First-principles data

compound	symmetry	system	theory	remark	result
Mg2AuRh	P4/mmm	-	HSE	-	computed band gap 0.00 eV
Ag2MnSnSe4	I-42m	-	r²SCAN	-	lowest optical phonon at the zone centre (negative if imaginary) 33.00 cm⁻¹
Y3Lu3Ru4In2	I4/mmm	-	HISS	-	volume 21.1 Å³ per atom
Sc3Co6AlIn2	C2/m	-	BEEF-vdW	-	formation energy -0.27 eV per atom
SnGeSi2O8	C2/m	-	GGA-PBEsol	-	lowest optical phonon at the zone centre (negative if imaginary) 149.2 cm⁻¹; mean electronic relative permittivity 4.034; mean lattice thermal conductivity at 300 K 23.18 W/(m K); mean lattice thermal conductivity at 300 K with a single isotope of each element 24.02 W/(m K); long-wavelength refractive index (mean over directions) 2.009
Pd2AuZn6	P-62m	-	rev-vdW-DF2	-	density of states within about 0.2 eV of the Fermi level 0.311 states/eV per atom
RhAlBr6	C2	on the lattice of RhAlCl6	HSE06+D3	-	computed band gap 2.79 eV
CaAlLaGa	F-43m	-	PBEsol+D3	-	density of states within about 0.2 eV of the Fermi level 0.759 states/eV per atom; mean Fermi velocity 4.461 10⁵ m/s
CuInSn	R-3m	-	PET-OMat-S (machine-learned potential)	-	elastic Debye temperature 200.9 K
Sr3GeO5	P-43m	at a pressure of 10 GPa	TPSSh	-	computed band gap 3.67 eV
CsBrCl2	R-3m	-	vdW-DF2	-	elastic constant C13 4.12 GPa; elastic constant C33 45.48 GPa; elastic constant C44 3.95 GPa; Poisson's ratio (Hill average) 0.302; longitudinal speed of sound in a polycrystal 2.652 km/s; transverse speed of sound in a polycrystal 1.412 km/s
HfIrCuSn	I-4m2	-	r²SCAN	doubtful: the gap is so narrow that the bands may be inverted	mean electron effective mass 1.55 electron masses
KLiHgSe2	I-4m2	-	PET-OMAD-S (machine-learned potential)	without LO-TO splitting	highest zone-center phonon frequency 291 cm⁻¹
Ca3PIBr2	P4/mmm	-	GGA-PBEsol	-	bulk modulus 38 GPa
Nb4N2SnS	P-6m2	in the Nb4B2SnS lattice	GGA-PBEsol	-	density of states within about 0.2 eV of the Fermi level 0.761 states/eV per atom
SrMgPO4F	C2/c	in the CaMgPO4F lattice	r2SCAN+D3(BJ)	-	computed band gap 6.80 eV